Calculated properties

| compound | system | functional | remark | length of the shortest adsorbate-to-surface Se-Hf bond [Å] | largest adsorption-induced change in Se-H bond length [Å] |
|---|---|---|---|---|---|
| H₂Se on am-HfO₂ with a surface OH concentration of 6.7×10¹⁴ cm⁻² | molecular adsorption, coverage 0.84 nm⁻² | r2SCAN+rVV10 | one small patch, and a learned potential made the glass | 3.19 | 0.013 |